{"formula": "pristine bixbyite-type In2O3(111)", "case": "O atom (bonded to Mo) of intact adsorbed MoO2Cl2, surface coverage 0.56 nm⁻²", "xc": "r²SCAN+rVV10", "remark": "at best metastable, as a reacted form is lower", "bond length O-Mo [Å]": 1.67, "height above the adsorbate-free surface's top heavy atom [Å]": 2.1}
{"formula": "2H-WS2", "sg": "P63/mmc", "case": "N on S's site, net spin 1 μB at charge 0 and 0 μB at charge -1", "xc": "HSE", "transition level above valence band (0/-1) [eV]": 0.19, "transition level below conduction band (0/-1) [eV]": 1.32}
{"formula": "amorphous mixed oxide of indium, gallium and zinc in the atomic proportions 4:1:1", "case": "O atom (bonded to 1 In, 1 Ga and 1 Zn; to 1 In, 1 Ga and 2 Zn without the defect; 3.19 Å from the defect) at an O vacancy (charge +2; the missing O was bonded to 2 In and 1 Ga; nearest metals Ga at 2.2 Å, In at 2.3 Å, In at 2.4 Å, Zn at 3.0 Å and In at 3.0 Å)", "xc": "HSE06 on r²SCAN geometries", "remark": "such values missed their lab check; a learned potential made the glass; includes a lasting rearrangement of the glass", "quadrupole coupling C_Q of ¹⁷O [MHz]": 4.80}
{"formula": "bare Al(111)", "case": "N atom (bonded to 2 C, and to Al of the surface; one of 2 alike) of intact adsorbed Sn(NMe2)4, coverage 0.91 per nm²", "xc": "RPBE ΔSCF on r²SCAN+rVV10 geometries", "remark": "its lab check passed, but had no case like this; partly dissociated, with a bond stretched by over 18%; at best metastable, as a reacted form is lower", "core-level N 1s binding energy (from the Fermi level, calibrated to one measured line) [eV]": 397.99}
{"formula": "Mg1 Se2 Zn1", "sg": "P-4m2", "case": "Ni at the Zn position (Ni_Zn), atomically ordered alloy, growth limit most favourable to defect formation, nickel and zinc chemical potentials of 0 and -0.91 eV, respectively, measured from the elements", "xc": "r²SCAN+rVV10 with HSE06 band edges", "remark": "not checked against measurements", "formation energy with Fermi level at valence band top (charge +1) [eV]": 0.20, "formation energy with Fermi level at valence band top (charge 0) [eV]": 0.62, "formation energy with Fermi level at valence band top (charge -1) [eV]": 2.91, "formation energy with Fermi level at valence band top (charge -2) [eV]": 6.76, "formation energy with Fermi level in mid gap [eV]": 0.62}
{"formula": "OH-terminated Si(111) (one OH per surface Si atom)", "case": "C atom (in C2H6In; bonded to 3 H and In; one of 2 alike) of reacted InMe3 (split into C2H7InO (with OH from the slab, with no bond to the surface) and CH3 (on Si)), surface coverage 0.87 nm⁻²", "xc": "PBEsol ΔSCF on r²SCAN+rVV10 geometries", "remark": "not checked against measurements; an idealized termination; other products may be lower", "core-level C 1s binding-energy shift (relative to C bonded to 3 H and In in gaseous InMe3) [eV]": -0.41}
{"formula": "reaction Ir(Me-amd)(CO)2* → Ir(Me-amd)(CO)* + CO* on Ir(111) precovered with 7.4 O per nm²", "case": "1.61 nm² cell, Me-amd: N,N'-dimethylacetamidinate", "xc": "rev-vdW-DF2", "remark": "this method missed its lab check on clean surfaces' barriers; the barrier may be too high, as the path starts above the reactants' lowest state", "activation barrier from the adsorbed reactant [eV]": 0.63, "energy of the transition state relative to the gas-phase reactant [eV]": -1.64, "energy of the transition state less that on the clean surface, both relative to the gas [eV]": 1.69}
{"formula": "reaction Hf(CH3)2Cp2* + H* → Hf(CH3)Cp2* + CH4* on Hf/N-terminated HfN(100)", "xc": "r²SCAN+rVV10//rev-vdW-DF2", "remark": "the same calculation in rev-vdW-DF2 missed its lab check; an adsorbed state has a lower form, perhaps behind a barrier; further bonds break past the saddle", "activation barrier from the separately adsorbed reactants [eV]": 1.92}
{"formula": "reactant complex of the gas-phase reaction Hf(CH3)2Cp2 + Si(OH)3(Si(OH)3) → Hf(Si(OH)3)(CH3)Cp2 + Si(OH)3(CH3)", "case": "singlet; second reactant: a molecular model of an oxygen vacancy, which is an Si-Si bond; surface modeled: silica", "xc": "ωB97X-D3(BJ)", "entropy at 298 K and 1 bar relative to the separated reactants [J/(mol K)]": -182.5, "total Hirshfeld charge on the first reactant's atoms [e]": 0.01}
{"formula": "the reaction ScCp2Cl* → ScCp2* + Cl* on Al/Sc-terminated Al3Sc(111) precovered with 2.5 (Cp) per nm²", "case": "2.03 nm² cell", "xc": "harmonic transition-state theory on r²SCAN+rVV10//rev-vdW-DF2", "remark": "the same calculation in rev-vdW-DF2 missed its lab check on clean surfaces' barriers; the surface itself rearranges; any barrier to entering the layer is left out; may be too fast, as any rise to the separated fragments isn't counted", "log10 of the reaction probability per collision from the gas (300 °C, if the layer doesn't block it)": -4.4}
{"formula": "HI* → H* + I* on CH2CHCH2-precovered Ru(0001) (2.9 CH2CHCH2/nm²)", "case": "cell cross-section 1.02 nm^2", "xc": "optB88-vdW//rev-vdW-DF2", "remark": "not checked against measurements", "reaction energy (each species adsorbed separately) [eV]": -2.30}
{"formula": "gaseous Mo(NH2)4Cl", "xc": "ωB97X-D3(BJ)", "dipole moment [D]": 5.19}
{"formula": "wurtzite aluminium nitride", "case": "vacancy–Be complex (v_N–Be_Al), most stable configuration of each charge state", "xc": "DD-r²SCAN", "remark": "not checked against measurements", "lowest principal value of the elastic dipole (positive if it expands the crystal) (charge 0) [eV]": -9.3, "middle principal value of the elastic dipole (positive if it expands the crystal) (charge 0) [eV]": -9.2, "highest principal value of the elastic dipole (positive if it expands the crystal) (charge 0) [eV]": -0.6}
{"formula": "bixbyite scandium sesquioxide", "case": "N at the O position (N_O), charge +4, C1 symmetry, local vibrational mode: the 2nd highest of 2, an asymmetric O-N-O stretch", "xc": "HSE06 at r²SCAN's lattice", "remark": "its lab check passed, but had no case like this", "harmonic wavenumber [cm-1]": 1048}
{"formula": "the aqueous cleavage of the Zr-O bond of Zr(OH)3-OZr(OH)3 (a cluster model of ZrO2) by water", "case": "4 further explicit waters, in pure water, hydrolysis", "xc": "ωB97M-V/C-PCM//B3LYP-D4", "remark": "this method missed its lab check; the metal has fewer neighbors than in many solids, so may react far more easily than its film; the metal may hold too few waters; ωB97M-V's barriers on metals are below measured ones; forms with a further bridge, which can be much lower, were left out", "Gibbs energy barrier at 25 °C (largest rise from the reactants or any minimum reached first) [kJ/mol]": 59.0, "log10 of the Eyring rate per bond in s⁻¹ (25 °C, in pure water)": 2.5}
{"formula": "polar o-Hf0.5Zr0.5O2 co-doped on the cation sublattice with Y (3.12%) and P (3.12%)", "case": "fully relaxed, one Hf15Zr15YPO64 special quasirandom structure (SQS), single-domain, x_1 along the long axis and x_3 along P, with P referenced to fluorite", "xc": "GGA-PBEsol", "remark": "not checked against measurements", "piezoelectric constant d33 [pm/V]": -1.6, "piezoelectric constant d31 [pm/V]": -3.2, "piezoelectric constant d32 [pm/V]": -2.5, "piezoelectric constant d15 [pm/V]": -2.3, "piezoelectric constant d24 [pm/V]": 9.1, "piezoelectric constant d33,f of a clamped film (along c) [pm/V]": -3.58}
{"formula": "Al/V co-doped tetragonal Hf0.5Zr0.5O2 (P42/nmc) with 9.38% Al and 9.38% V on the cation sites", "case": "σ = 0, single SQS configuration, Hf13Zr13Al3V3O64", "xc": "DFT-LDA", "remark": "not checked against measurements; the tetragonal cell is distorted, and is tetragonal only on average", "shortest edge of the pseudocubic cell [Å]": 4.976, "middle edge of the pseudocubic cell [Å]": 4.984, "longest edge of the pseudocubic cell [Å]": 5.172}
{"formula": "4H-carborundum", "case": "complex formed by vanadium at the Si position and F at the C position, 4H polytype, charge -1, spin 3/2, on the hexagonal site of Si and the quasi-cubic site of C, about Cs symmetry, nucleus: Si with 3 C at 1.86 to 1.93 Å, 2.77 Å from the atom with the most spin, mean of 2 alike", "xc": "DD-PBE0 on HSE06 geometries", "remark": "the isotropic part lacks core polarization", "isotropic ²⁹Si hyperfine coupling a [MHz]": -38.0, "axial ²⁹Si hyperfine coupling b (A∥ = a + 2b) [MHz]": -6.25}
{"formula": "monoclinic hafnium(IV) oxide", "sg": "P21/c", "case": "Y–W complex (Y_Hf–W_Hf), charge -1, spin 1, about C1 symmetry, nucleus: Hf with 7 O at 2.04 to 2.23 Å, 3.4 Å from the atom with the most spin", "xc": "r²SCAN on HSE06 geometries", "remark": "hardly checked against measurements for such a metal; the isotropic part lacks core polarization", "isotropic ¹⁷⁷Hf hyperfine coupling a [MHz]": 5.10, "axial ¹⁷⁷Hf hyperfine coupling b (A∥ = a + 2b) [MHz]": 0.16}
{"formula": "the reaction Ti(CH3)2Cp2* → Ti(cyclo[CCHCHCHCH])(CH3)2(Cp)* + H* on Si-terminated TiSi(210) (axes b < c < a)", "xc": "harmonic transition-state theory on rev-vdW-DF2", "remark": "this method missed its lab check on barriers; an adsorbate's ring lies on the surface, and has nearly left its metal", "log10 of the backward rate constant in s⁻¹ (300 °C, per site at unit coverages)": -1.6}
{"formula": "amorphous In-Zn mixed oxide with a molar In-to-Zn ratio of 5:1", "case": "O atom (bonded to 3 In at 2.02 to 2.16 Å), pristine structure from quench run 7", "xc": "LAK on r²SCAN geometries", "remark": "such values missed their lab check; a learned potential made the glass", "quadrupole coupling C_Q of ¹⁷O [MHz]": 4.69}
{"formula": "bare Rh(111)", "case": "Cl atom (bonded to W, and to Rh of the surface; one of 2 alike) of intact adsorbed WCl5, coverage 1.01 per nm²", "xc": "PBEsol ΔSCF on r²SCAN+rVV10 geometries", "remark": "not checked against measurements; includes a rearrangement of the slab; may be in another magnetic state; at best metastable, as a reacted form is lower", "core-level Cl 2p3/2 binding-energy shift (relative to Cl bonded to H in gaseous HCl, after adding the adsorbate-free surface's work function) [eV]": -3.43}
{"formula": "Al3 As4 In1", "sg": "P-43m", "case": "P interstitial (P_i), ordered alloy", "xc": "HSE", "remark": "a lower state may be missing; this method missed its lab check", "highest stable charge [e]": 1, "lowest stable charge [e]": -1}
{"formula": "diffusion of the interstitial H along the coincidence interface of C54 TiSi2(001) with bcc Ta(110)", "case": "matched at 6:15 surface cells, rotated by 10.7°, Ta strained by 1.6% and 0.2%, with a the shortest axis and c the longest", "xc": "r²SCAN", "remark": "this method missed its lab check; an idealized interface", "segregation energy from the same defect in bulk TiSi2 (negative if bound) [eV]": -0.94}
{"formula": "zinc telluride", "sg": "F-43m", "case": "Sb at the Zn position (Sb_Zn), M_tot = 1 μ_B at q = 0, M_tot = 0 μ_B at q = -1", "xc": "r²SCAN", "remark": "one vibration describes it poorly; such barriers missed their lab check, and real ones can be far lower", "classical capture barrier from the configuration-coordinate curves (electron capture at charge 0) [eV]": 0.02, "Marcus capture barrier (electron capture at charge 0) [eV]": 0.01, "classical capture barrier from the configuration-coordinate curves (hole capture at charge -1) [eV]": 2.03, "Marcus capture barrier (hole capture at charge -1) [eV]": 0.26}
{"formula": "interstitial H near the interface of amorphous Al2O3 on SnO(001)", "case": "distance to interface 1 = 0.4 Å, in a-Al2O3, CN(O) = 1 at q = +1, CN(Sn) = 1 at q = -1", "xc": "HSE06+D3(BJ)", "remark": "one site in one model; its depth differs with its charge", "net spin moment (charge state -1) [μB]": 0.00, "length of the H atom's shortest bond, to Sn (charge state -1) [Å]": 1.857, "intrinsic atomic orbital (IAO) charge of the H atom (charge state -1) [e]": -0.24}
{"formula": "hafnium zirconate", "sg": "Pc", "case": "H–Mg complex (H_i–Mg_Hf), M_tot = 1 μ_B at q = -2, M_tot = 0 μ_B at q = -3", "xc": "HISS + one-dimensional multiphonon theory with HSE06 coupling", "remark": "one charge is never the lowest (negative U); the pair isn't bound at some charges; one vibration describes it poorly; from an extrapolated curve; such values missed their lab check badly, and real capture can be far faster", "direct multiphonon capture cross-section at 300 K (electron capture at charge -2) [cm²]": 1.8e-23}
{"formula": "amorphous In-Ga mixed oxide with a molar In-to-Ga ratio of 1:2", "case": "Ga atom (bonded to 4 O and 1 H; to 5 O without the defect; 1.79 Å from the defect) at an O vacancy holding one H (charge -1; as H on metal; the missing O was bonded to 1 In and 3 Ga; nearest metals Ga at 1.4 Å, Ga at 2.0 Å, Ga at 2.3 Å, In at 3.1 Å and Ga at 3.3 Å)", "xc": "r²SCAN", "remark": "not checked against measurements; a learned potential made the glass; metals trap two of the electrons, and in HSE06 such forms are almost never as stable as charge +1; without the cell's charged background, about 0.2 eV higher per unit of positive charge; with the core hole its sign may differ", "initial-state Ga 1s binding-energy shift (relative to its element's mean in the defect-free film) [eV]": -0.07, "initial-state Ga 1s binding-energy shift (relative to the same atom without the defect) [eV]": 0.23}
{"formula": "WSi2", "sg": "I4/mmm", "case": "Be migration by the vacancy mechanism, on Si's site, paired with a vacancy of Si, rich limits set by the pure elements or spontaneous vacancies, ignoring other compounds", "xc": "RPBE on r²SCAN geometries", "remark": "the same calculation in r2SCAN missed its lab check; may not be converged with the cell's size; diffusion in real samples may be far faster", "activation energy of diffusion with equilibrium vacancies (W-rich) [eV]": 2.34, "activation energy of diffusion with equilibrium vacancies (Si-rich) [eV]": 2.79}
{"formula": "W/o-Hf0.5Zr0.5O2/W stack in short circuit ((001)-oriented Pca2_1 film, (110)-oriented metal)", "case": "8 cation planes thick, ordered alloy, bcc W strained to fit the film, single domain, polarization counted from cubic fluorite, with Sn in place of all the outermost cations at its top interface", "xc": "LDA on r²SCAN+rVV10 geometries", "remark": "not checked against measurements; an interface reacted", "difference between the polarities in the two interfaces' mean electron barrier (polarized up minus down) [eV]": -0.08, "energy difference between the polarities (polarized up minus down) [J/m²]": -0.69}
{"formula": "amorphous In-Ga mixed oxide with a molar In-to-Ga ratio of 1:5", "case": "metal with a share of the trapped electrons at an O vacancy (charge 0)", "xc": "r²SCAN ΔSCF", "remark": "not checked against measurements; a learned potential made the glass; some sites include a lasting rearrangement of the glass", "core-level Ga 2p binding-energy shift (relative to its element's mean in the defect-free film, mean over 50 sites where that is Ga) [eV]": -0.44, "core-level Ga 2p binding-energy shift (relative to its element's mean in the defect-free film, lowest of 50 sites where that is Ga) [eV]": -1.31, "core-level Ga 2p binding-energy shift (relative to its element's mean in the defect-free film, highest of 50 sites where that is Ga) [eV]": 0.03, "scatter (1σ) of the core-level Ga 2p binding-energy shift (over 50 sites where that is Ga) [eV]": 0.30, "core-level Ga 2p binding-energy shift (relative to its element's mean in the defect-free film, mean over the 40 sites where it's bonded to 3 O) [eV]": -0.46, "core-level Ga 2p binding-energy shift (relative to its element's mean in the defect-free film, mean over the 10 sites where it's bonded to 4 O) [eV]": -0.40}
{"formula": "α-cristobalite SiO2(101) with 4.9 single silanols per nm²", "case": "band of the bend of OH bonded to Si (mixed with the Si-O stretch of OH bonded to Si; 2 modes per cell) at the reacting site before the step O-SiMe3* + InMe3 → O-InMe2* + SiMe4 (earlier: SiMe3(NMe2) binds at O-H and loses NMe2 as HNMe2), 1.6 nm² cell", "xc": "r²SCAN+rVV10", "share of the named motion in the band [%]": 43}